Task: estimate the TASK result for GaCsS₂-mC16.
Answer: calculated TASK lowest direct band gap minus fundamental band gap 0.05 eV